Calculated properties

a free-standing (101) film of 6 cation layers cut from polar orthorhombic (Pca21) Hf0.5Zr0.5O2, polar axis c, Hf and Zr in alternate planes, with 1 × (F⁻ added on the positive face and O replaced by F on the negative face) per 37 Å² cell; r2SCAN+rVV10 (remark: not checked against measurements); polar displacement in the film's middle as a share of the bulk's (along the bulk's direction) 104 %; polar displacement of the cations relative to the anions in the film's middle (in-plane magnitude) 0.205 Å; polar displacement of the cations relative to the anions in the film's middle (toward the positive face) 0.221 Å
PH–NiSi(010) adsorption system (nickel/silicon surface termination, Miller indices in the b < a < c setting); optB88-vdW//rev-vdW-DF2 (remark: the same calculation in rev-vdW-DF2 missed its lab check); formation energy (against PH3(g) and H2(g)) -1.34 eV
a-InGaZnO$_{4}$ model prepared by cooling at 3 K/ps, Ga atom (bonded to 4 O; 2.71 Å from the defect) at an O vacancy (charge +2; the missing O was bonded to 3 Ga; nearest metals Ga at 1.7 Å, Ga at 2.1 Å, Ga at 2.7 Å, Ga at 2.7 Å and In at 3.3 Å); HSE06 on r2SCAN geometries (remark: such values missed their lab check; a learned potential made the glass; includes a lasting rearrangement of the glass); quadrupole coupling C_Q of ⁷¹Ga 20.8 MHz
the gas-phase dissociation WMe4 → WMe3 + CH3; CCSD(T)//ωB97X-D3(BJ) (remark: not checked against measurements); bond dissociation energy at 0 K 2.92 eV
vacancy-compensated Gd-doped Pca2₁ ZrO$_{2}$, Gd on 18.8% of cation sites and vacancies on 4.69% of O sites, fully relaxed, single Zr$_{26}$Gd$_{6}$O$_{61}$ SQS; DFT-LDA (remark: not checked against measurements; the polar phase is strongly distorted; a more distorted form of the stress-free polar phase is lower); lattice constant a 5.187 Å; lattice constant b 5.095 Å; lattice constant c 5.124 Å
amorphous In-Ga-Zn oxide (In:Ga:Zn = 5:1:3), O atom (bonded to 3 In and 1 Zn; 3.20 Å from the defect) at interstitial H (charge -1; as a hydroxyl; nearest metals Zn at 2.6 Å, In at 2.6 Å, Zn at 3.0 Å, In at 3.0 Å and In at 3.2 Å); LAK on r2SCAN geometries (remark: such values missed their lab check; a learned potential made the glass; it may ionize in a larger cell; metals trap two of the electrons, and in HSE06 such forms are almost never as stable as charge +1; includes a lasting rearrangement of the glass); quadrupole coupling C_Q of ¹⁷O -2.15 MHz
the reaction CH3I* → CH3* + I* on Si-terminated IrSi(011) (axes b < a < c); rev-vdW-DF2; C-I distance in the transition state (breaking bond) 2.62 Å; magnitude of the transition state's imaginary frequency (rigid slab) 357 cm-1; net Bader charge on the adsorbate in the transition state -0.10 e; zero-point correction to the forward barrier -0.04 eV
CH$_{3}$CO(ads) on Rh(111); r2SCAN+rVV10//rev-vdW-DF2 (remark: the same calculation in rev-vdW-DF2 missed its lab check; the slab's lower magnetic state isn't used); formation energy (against CH4(g), H2O(g) and H2(g)) 1.54 eV
one Mg atom on defect-free freestanding single-layer 1H-NbS$_{2}$, at the saddle point for penetration through the sheet; rev-vdW-DF2; distance from the sheet's mid-plane 0.91 Å; Bader charge of Mg 1.62 e; Hirshfeld moment of Mg 0.00 μB; net spin moment 0 μB; shortest Mg-S distance 2.29 Å; shortest Mg-Nb distance 2.74 Å
interstitial O near the interface of amorphous Al2O3 on amorphous InGaZnO4, 5.0 Å into the amorphous Al2O3 from interface 2, bonded to 2 Al + 1 O at charge 0, bonded to 3 Al at charge -2, Fermi level at the VBM of amorphous InGaZnO4, against O2 molecules; HISS (remark: one site in one model; not converged with the cell's size; not checked against measurements); formation energy (charge -1) 3.68 eV
the gas-phase reaction WO2Br2 → WO2Br + Br; CCSD(T)//PBE0-D3(BJ); bond dissociation enthalpy at 298 K 380.3 kJ/mol
amorphous SiO$_{2}$ surface model (OH coverage = 4.1 nm⁻²), band of the O-H stretch of weakly hydrogen-bonded OH bonded to Si (one mode per cell) at the reacting site after the step O-H* + Si(nPr)Cl3 → O-Si(nPr)Cl2* + HCl, lateral cell size 1.5 nm²; r2SCAN+rVV10 (remark: not checked against measurements; one small patch, and a learned potential made the glass; the product may have lower forms); infrared intensity (per cell, field normal to the surface) 13 km/mol